Task: estimate the r²SCAN result for AgCuGa₂O₄(112̄0) surface (P6̄m2, No. 187) (terminated by AgCuGa₂O₄ over AgCuGa₂O₄, from the bulk band edges).
Answer: CBM depth below vacuum 4.05 eV

Task: estimate the HSE result for an Y–Cl defect pair (YZr–ClO) in monoclinic zirconium dioxide.
Answer: binding energy (energy cost of separating the pair) for (Cl_{O}–Y_{Zr}) (q = 0) formed from Cl_{O} (q = +1) + Y_{Zr} (q = -1) 0.48 eV and binding energy (energy cost of separating the pair) for (Cl_{O}–Y_{Zr}) (q = -1) formed from Cl_{O} (q = 0) + Y_{Zr} (q = -1) 0.40 eV

Task: estimate the CCSD(T) embedded in RPA+ result for interstitial In (Inᵢ) diffusion in silicon carbide (4H, charge state +1) (remark: The program warned of gap_may_close; this method missed its lab check).
Answer: diffusion barrier in the (0 0 1) plane 3.32 eV

Task: estimate the r2SCAN+U result for NiMnSc₂O₆(001) surface (P2₁/c, No. 14) (terminated by half a plane of Sc₂O₂ over O, from the bulk band edges).
Answer: CBM depth below vacuum 2.83 eV